DFT results

r²SCAN gives Sr4Cu2WMoO12 (space group P4/m) a sizes of spin moments (with spin-orbit coupling, Cu) of 0.67 μB.